[r2SCAN meta-GGA] famatinite Cu3SbS4 (I-42m), (112) surface: surface energy σ = 0.33 J m⁻²